First-principles data

formula, symmetry, case, theory, remark, ΔE_sub [eV]
CdAl2Te4, P-42m, "Zn substitutional on Al (Zn(Al)), 1 in 8", vdW-DF3-opt1, -, 0.95
Hf3Mn2Ag, P4/mmm, "Au substitutional on Ag (Au(Ag)), 1 in 4", vdW-DF2, -, -0.90
WPtAl, I-4m2, "Ge substitutional on Al (Ge(Al)) (next to 6 Pt and 6 W), 1 in 8", SevenNet-0 (machine-learned potential), -, 1.12
In5Al3Sb8, Amm2, "Sn substituting for Sb (site 4 of 6), 1 in 16", LDA, -, 0.80
Pt5Se6Te4, P3m1, "S substituting for Se (site 4 of 6), 1 in 18", PET-OMAD-S (machine-learned potential), doubtful: it includes the strain energy of another functional's geometry, 0.10
Mn5Al8, R3m, "Ni substitutional on Mn (Ni(Mn)) (next to 8 Al and 4 Mn), 1 in 10", optB88-vdW, doubtful: it includes the strain energy of another functional's geometry, -0.34
In5Ga3TeSe7, P3m1, "Al substitutional on In (Al(In)) (site 5 of 5), 1 in 15", HSE06+D3(BJ), doubtful: it includes the strain energy of another functional's geometry, -0.46
B4P2AsSb, Pmm2, "Ge substituting for B (next to 2 P and 2 Sb), 1 in 16", r²SCAN, -, 2.56
VRh, P4/mmm, "Nb substitutional on Rh (Nb(Rh)), 1 in 16", r²SCAN+rVV10+SOC, -, 1.10
Cu2ZnSiSe2Te2, C2, "Ge substitutional on Si (Ge(Si)), 1 in 4", r²SCAN+SOC, doubtful: it includes the strain energy of another functional's geometry, 0.20
Mg2HfPd9, P4/mmm, "Cd substitutional on Mg (Cd(Mg)), 1 in 4", BEEF-vdW, -, 0.86
BaPtZn, P63/mmc, "Cd substitutional on Zn (Cd(Zn)), 1 in 12", r²SCAN, -, 0.27
L12 TaRh3, -, "Pb substitutional on Ta (Pb(Ta)), 1 in 8", PBEsol, -, 2.56
KTlCl2, R3m, "Ba substituting for K, 1 in 7", HSE06, doubtful: it includes the strain energy of another functional's geometry, -0.85
Sc2In3AlN6, Pmm2, "C substitutional on N (C(N)) (site 4 of 6), 1 in 12", PBEsol, -, 3.62
Sc3P2, Pnma, "Sb substitutional on P (Sb(P)) (7-fold site), 1 in 16", HSE06, doubtful: it includes the strain energy of another functional's geometry, 1.77